DFT results

N on O's site in amorphous In-Ga-Zn oxide (In:Ga:Zn = 1:3:2), at an O site originally bonded to Ga at 1.86 Å, Ga at 1.89 Å, In at 2.19 Å | HISS (remark: a learned potential made the glass; not checked against measurements, and a related check on crystals missed; a single hole may be bound too weakly; one site in one model; includes a lasting rearrangement of the glass) | effective correlation energy U: -0.81 eV
H interstitial near the amorphous HfO2/amorphous SiO2 interface, z = 3.8 Å into a-HfO2 (z = 0 at interface 1), nearest bonded atoms 1 O at q = +1 and 3 Hf at q = -1 | HISS (remark: one site in one model; the same calculation in HSE06 missed its lab check) | effective correlation energy U (charge 0): -4.19 eV
oxygen interstitial in a-Ga2O3, at a site where it rests at charge 0 as a peroxide ion, with O bonded to Ga at 1.93 Å, Ga at 1.95 Å, and O bonded to Ga at 1.93 Å | DD-PBE0 (remark: a learned potential made the glass; not checked against measurements, and a related check on crystals missed; a single hole may be bound too weakly; one site in one model) | effective correlation energy U: -0.40 eV
O interstitial near the amorphous SiO2/amorphous InGaZnO4 interface, 2.9 Å into the amorphous InGaZnO4 from interface 2, bonded to 2 O + 1 Zn at charge +2, bonded to 1 In + 1 Si + 2 Zn at charge -2 | DFT (r2SCAN) (remark: one site in one model; its depth differs with its charge; the same calculation in HSE06 missed its lab check) | effective correlation energy U (charge +1): 0.48 eV | effective correlation energy U (charge 0): 0.90 eV
interstitial O2 in an amorphous In–Ga–Zn oxide with atomic ratio In:Ga:Zn = 2:1:3, in the configuration beside a void that for defect charge 0 is triplet-state O2, one oxygen atom having a 2.63 Å bond to indium and the other no bond to a metal | HISS (remark: a learned potential made the glass; not checked against measurements, and a related check on crystals missed; one site in one model) | effective correlation energy U: -0.10 eV
near-interface oxygen vacancy at Al2O3/4H-SiC(0001), 5.9 Å inside the a-Al2O3 layer, measured from interface 1 with the Si-face (0001) of 4H-SiC, site bonded to 3 Al atoms | HISS (remark: one site in one model; includes a wider rearrangement of the stack; not converged with the cell's size; a lower structure may be missing; the same calculation in HSE06 missed its lab check) | effective correlation energy U (charge +1): -0.48 eV
an O vacancy near the interface of amorphous HfO2 on amorphous InGa3Zn2O8, 5.0 Å into the amorphous InGa3Zn2O8 from interface 2, at a site bonded to 2 Ga + 1 In | TASK (remark: one site in one model; a nearby site is lower; a lower state of another sort isn't counted; includes a wider rearrangement of the stack; not converged with the cell's size; a lower structure may be missing; the same calculation in HSE06 missed its lab check) | effective correlation energy U (charge +1): -1.86 eV
N on O's site in amorphous In-Zn oxide (In:Zn = 1:2), at an O site originally bonded to Zn at 1.88 Å, In at 2.03 Å, In at 2.05 Å | HISS (remark: a learned potential made the glass; not checked against measurements, and a related check on crystals missed; a single hole may be bound too weakly; one site in one model) | effective correlation energy U: 0.40 eV
an interstitial O2 molecule in amorphous Ga-Zn oxide (Ga:Zn = 2:1), at a site beside a void where it rests at charge 0 as a triplet O2 molecule, with O bonded to no metal, and O bonded to no metal | hybrid DFT (HSE06) (remark: a learned potential made the glass; not checked against measurements, and a related check on crystals missed; one site in one model) | effective correlation energy U: -0.17 eV
missing O atom near the interface of a SiO2 film on Si(110), layer: amorphous SiO2, distance from interface 1: 3.5 Å, bonded atoms: 2 Si | HISS (remark: one site in one model; not converged with the cell's size; the same calculation in HSE06 missed its lab check) | effective correlation energy U (charge +1): -1.10 eV
O interstitial near the amorphous Al2O3/amorphous InGaZnO4 interface, amorphous InGaZnO4 layer, 0.5 Å away from interface 1, bonded to 1 oxygen when the charge is +2, and to 2 gallium and 1 zinc when it is -2 | hybrid DFT (HSE06) (remark: one site in one model; this method missed its lab check) | effective correlation energy U (charge +1): 0.20 eV
Si vacancy near the interface of SiO2 on the (0001) and (000-1) faces of 4H-SiC, 0.7 Å into the 4H-SiC from interface 1, the Si face, (0001), of 4H-SiC against SiO2, at a site bonded to 3 C + 1 O | DFT (r2SCAN) (remark: one site in one model; the defect moves or rebonds away from this site; includes a wider rearrangement of the stack; its rebonding leaves an atom further out short of a bond; not converged with the cell's size; a broken-symmetry spin state; the same calculation in HSE06 missed its lab check) | effective correlation energy U (charge -1): 0.07 eV
interstitial O in amorphous InGaZnO4, at a site where it rests at charge 0 as a peroxide ion, with O bonded to Ga at 1.88 Å, Zn at 1.98 Å, and O bonded to Zn at 2.02 Å, In at 2.45 Å | HISS (remark: a learned potential made the glass; not checked against measurements, and a related check on crystals missed; a single hole may be bound too weakly; one site in one model; includes a lasting rearrangement of the glass) | effective correlation energy U: -0.41 eV
an O vacancy near the interface of SiO2 on Si0.75Ge0.25(110) strained to Si, 0.6 Å into the amorphous SiO2 from interface 2, at a site bonded to 2 Si | HISS (remark: one site in one model; not converged with the cell's size; the same calculation in HSE06 missed its lab check) | effective correlation energy U (charge +1): -2.58 eV
interstitial O in non-crystalline In-Ga oxide of metal ratio In:Ga = 1:5, site that at defect charge 0 hosts a peroxo group, with two O–Ga bonds of 1.97 and 2.01 Å from one O and two of 1.92 and 2.02 Å from the other | HISS (remark: a learned potential made the glass; not checked against measurements, and a related check on crystals missed; a single hole may be bound too weakly; one site in one model) | effective correlation energy U: -1.74 eV
interstitial O near the interface of SiO2 on Si3N4, 0.5 Å into the amorphous Si3N4 from interface 1, bonded to 2 Si at charge +1, bonded to 2 Si at charge -2 | HISS (remark: one site in one model; the defect moves or rebonds away from this site; its depth differs with its charge; the same calculation in HSE06 missed its lab check) | effective correlation energy U (charge 0): 1.43 eV | effective correlation energy U (charge -1): 0.36 eV